Computed values

Calculations on ZrBr<sub>2</sub> (R-3, rhombohedral) with vdW-DF-cx (remark: doubtful: the cells may differ in a second way, such as a distortion that only some of them made, so their differences needn't come from the stated change) yield a computed band-gap energy of 0.00 eV.
Calculations on HfPt2Si2 (I4/mmm) with r2SCAN yield a unit-cell edge length a of 4.002 Å, a unit-cell edge length c of 9.943 Å, a crystal density of 13.03 g cm⁻³, a mean nearest-neighbour distance of 2.471 Å and a shortest interatomic distance of 2.231 Å.
With optB88-vdW, we obtain for the (100) facet of Ga<sub>2</sub>ZnMgSr (I-4m2, tetragonal) (8.7 Å film) a DOS within ~0.2 eV of E<sub>F</sub> of 0.484 states/eV per atom.
Calculations on GeO<sub>2</sub> (Pna2<sub>1</sub>, orthorhombic) with MACE-MPA-0 (machine-learned potential) yield a formation energy per atom of -1.80 eV atom⁻¹. When GeO2 (phase not stated) is measured, the formation enthalpy is -580 kJ/mol (298 K).
With r2SCAN+rVV10, we obtain for Sc substituting for Cr in C40 CrSi2 (P6222) (1 in 9) a net spin magnetization integrated over the cell of 1.031 μB and a largest local spin magnetic moment μ<sub>spin</sub> of 0.281 μB.
Calculations on a neutral vacant Zr site (Va<sub>Zr</sub>) in VZrHfS<sub>6</sub> (R3, rhombohedral) (36-atom cell) with rVV10 yield a DOS within ~0.4 eV of E<sub>F</sub> of 0.246 states/eV per atom, a net spin magnetization integrated over the cell of 0.000 μB and a largest local spin magnetic moment μ<sub>spin</sub> of 0.000 μB.
Calculations on Ag<sub>3</sub>Sr<sub>7</sub> (P6<sub>3</sub>mc, hexagonal) with r2SCAN yield a DOS within ~0.4 eV of E<sub>F</sub> of 0.833 states/eV per atom.
With MACE-MPA-0 (machine-learned potential), we obtain for a neutral C interstitial in Ca3PdGe3 (Cmcm) (28-atom cell, from the pure elements) a formation energy E<sub>f</sub> of 1.92 eV.
With r2SCAN, we obtain for Sn-site Bi (BiSn) in Ga<sub>4</sub>SnO<sub>7</sub> (Pmn2<sub>1</sub>, orthorhombic) (1 in 4) a unit-cell edge length a of 12.89 Å, a b-axis length of 5.324 Å, a unit-cell edge length c of 5.072 Å, an average of the 3 shortest interatomic distances from the doping site of 2.352 Å and a volume change per atom of -0.379 %.
With TM, we obtain for the (010) surface of CsRbPdSe2 (Imm2) (19.0 Å film) a VBM depth below vacuum of 3.85 eV.
Calculations on ordered Mg<sub>0.5</sub>Zn<sub>0.5</sub>Sn<sub>2</sub>O<sub>3</sub> (Cm, monoclinic) with HSE06+D3 yield a computed band-gap energy of 1.27 eV.
Calculations on a neutral vacant Zr site (VZr) (site 1 of 2) in InZr<sub>3</sub> (I4/mmm, tetragonal) (36-atom cell) with r2SCAN yield a DOS within ~0.4 eV of E<sub>F</sub> of 0.930 states/eV per atom.
Calculations on S substituting for O (site 4 of 11) in Ca5Ge3O11 (P-1) (1 in 22) with r2SCAN yield a computed largest energy gap near the Fermi level of 4.176 eV and a computed energy gap between occupied and unoccupied states of 4.176 eV.
Calculations on the (010) surface of In2PAs (Pmc21) (21.9 Å film) with r2SCAN yield a VBM depth below vacuum of 5.11 eV.
With r2SCAN, we obtain for Cu<sub>2</sub>LaP<sub>2</sub> (Fmmm, orthorhombic) a DOS within ~0.4 eV of E<sub>F</sub> of 0.360 states/eV per atom.
Calculations on Mg substituting for W in WAlO4 (C2/m) (16.7% Mg) with r2SCAN yield a computed largest energy gap near the Fermi level of 1.496 eV and a computed energy gap between occupied and unoccupied states of 1.496 eV.
Calculations on the (110) facet of SnCuSb (F-43m, cubic) (9.1 Å film) with PET-MAD-S 1.6 (machine-learned potential) yield a surface energy per unit area of 0.42 J/m2.
Calculations on ZnMg<sub>3</sub>Cd<sub>2</sub>O<sub>6</sub> (Cm, monoclinic) with r2SCAN yield a direction-averaged hole mass m<sub>h</sub> (harmonic mean) of 1.024 m0.
Calculations on the (11-20) surface of Sc4NiCu2Ga (R-3m) (11.4 Å film) with PBEsol yield a DOS within ~0.2 eV of E<sub>F</sub> of 0.813 states/eV per atom.
With r2SCAN, we obtain for C substituting for N in ZrTiN (Pmmn) (1 in 8) a unit-cell edge length a of 3.190 Å, a b-axis length of 4.128 Å, a unit-cell edge length c of 6.632 Å, an average of the 6 shortest interatomic distances from the doping site of 2.165 Å and a volume change per atom of 0.672 %.
With HISS, we obtain for the (100) facet of Al<sub>2</sub>ScSi (I-4m2, tetragonal) (3.9 Å film) a workfunction of 3.95 eV.
Calculations on a neutral Ni vacancy in NiMn2O4 (Imma) (28-atom cell) with r2SCAN yield a mean outward relaxation of the nearest neighbours around the defect of 0.113 Å and a maximum displacement of a host atom from its unrelaxed position of 0.135 Å.
With PET-OMat-S (machine-learned potential), we obtain for Co<sub>6</sub>PdPt<sub>5</sub> (Immm, orthorhombic) an atomic volume of 13.4 Å³ per atom.
With r2SCAN, we obtain for Si substituting for Ga in IrGa4Al (I4/mcm) (1 in 16) (remark: doubtful) a DOS within ~0.4 eV of E<sub>F</sub> of 0.329 states/eV per atom.
With BEEF-vdW, we obtain for In<sub>5</sub>TaTi<sub>6</sub> (Cmmm, orthorhombic) a DOS within ~0.4 eV of E<sub>F</sub> of 0.970 states/eV per atom.
With vdW-DF, we obtain for ordered Ba<sub>1.5</sub>Ca<sub>0.5</sub>SrFeO<sub>6</sub> (P-4, tetragonal) (remark: doubtful) a net magnetic moment μ of 0.40 Bohr magnetons per atom.
With r2SCAN, we obtain for a neutral vacant Ba site (VBa) (3-fold site) in Ba<sub>2</sub>OFAt (C2/m, monoclinic) (30-atom cell) a net spin magnetization integrated over the cell of 1.997 μB and a largest local spin magnetic moment μ<sub>spin</sub> of 0.442 μB.
Calculations on Au<sub>6</sub>Mg (P4/mmm, tetragonal) with HISS yield a DOS within ~0.4 eV of E<sub>F</sub> of 0.228 states/eV per atom.
With HISS, we obtain for the (110) surface of FeCoPt4Ni4 (P4mm) (7.5 Å film) a computed band-gap energy of 0.00 eV.
With HSE06, we obtain for SrO<sub>3</sub> (Aea2, orthorhombic) an atomic volume of 14.4 Å³ per atom.
Calculations on K substituting for Gd (site 1 of 2) in Gd2O3 (Ia-3) (1 in 16) with PBEsol yield a net spin magnetization integrated over the cell of 103 μB and a largest local spin magnetic moment μ<sub>spin</sub> of 6.810 μB.
Calculations on Al<sub>3</sub>RhCu (P3m1, trigonal) with r2SCAN yield an atomic volume of 15.0 Å³ per atom.